Calculations on tetragonal CeMnGe in #129 with r²SCAN yield a ρ of 6.77 g/cm3, an E_hull (compound itself excluded from the hull) of -33 meV per atom, an E_coh per atom of 4.34 eV/atom and an electronic density of states at the Fermi level N(E_F) of 0.32 per eV per atom. With optB86b-vdW, we obtain for Ga3Te2S in Cmcm a ρ of 4.93 g/cm3 and an E_hull (compound itself excluded from the hull) of 18 meV per atom.